Simulation summary

According to DFT-PBEsol, orthorhombic Al6Ca2O13Sr2 in Fmm2, no. 42 has an electron band mass of 0.45 m_0.
According to DFT-PBEsol, a (010)-oriented surface of monoclinic AlAs2Ga in Cm, no. 8 (6.0 Å film) has an EA of 5.01 eV.
At the DFT (LDA) level, Sb substituting for Si (Sb_Si) in rhombohedral Co4Ge3Si in R3, no. 146 (1 in 4) (remark: doubtful: it includes the strain energy of another functional's geometry) shows a ΔE_sub of 2.12 eV.
At the DFT-PBE level, orthorhombic As4GaIn4Sb in Imm2, no. 44 (remark: doubtful: it includes the strain energy of another functional's geometry) shows a formation energy from the elements of -0.21 eV atom⁻¹.